{"formula": "Au2BaB2", "sg": "I4/mmm", "case": "keeping the BaRh2B2 lattice", "xc": "MS2", "mean density of states in a window of roughly ±0.2 eV centred on E_F [states/eV per atom]": 0.356}
{"formula": "ordered Mg0.25Cd0.5Hg0.25Se", "sg": "P3m1", "xc": "r2SCAN-L", "atomic volume [Å3/atom]": 29}
{"formula": "MgTe", "sg": "R3m", "case": "at 2 gigapascals", "xc": "DFT (r2SCAN)", "remark": "without LO-TO splitting", "ω_max(Γ) [cm^-1]": 288}
{"formula": "RbK3Na2Sb2", "sg": "P3m1", "xc": "DFT (PBEsol)", "effective mass of electrons [m₀]": 0.11}